Calculated properties

compound & symmetry & system & method & conduction band minimum below the vacuum level [eV] \\
\hline
BiLiSr (100) & P4/nmm, no. 129 & slab thickness = 9.6 Å & GGA-PBEsol & 3.0 \\
MgSbSe2I & C2/m & (010) surface, 8.1 Å film & HSE & 3.8 \\
Pb5S4Se2Sn (10-10) & P-3m1, no. 164 & slab thickness = 3.6 Å & WC & 3.6 \\
hafnium disulphide (HfS2) & R-3m, no. 166 & 2D form, layer count 1 & rVV10 & 5.2 \\
SrYAgSSe2 & Cmcm & (110) surface, 7.8 Å film & GGA-PBEsol & 3.3 \\
rubidium hexafluororuthenate(V) (RbRuF6) & - & slab cut parallel to the (11-20) plane, around 8 Å in thickness & HISS & 6.2 \\
Be4CdTe5 & I-4m2 & (100) surface, 8.1 Å film & r²SCAN & 3.4 \\
HgMgTe4Zn2 (11-20) & P3m1, no. 156 & slab thickness = 6.6 Å & GGA-PBEsol & 3.6 \\